## CuAgHgSnTe4 (space group C2)
HSE06 results
remark: doubtful: it includes the strain energy of another functional's geometry
ΔE_mix vs. I-42m Cu2HgSnTe4 and I-42m Ag2HgSnTe4: -0.791 meV atom⁻¹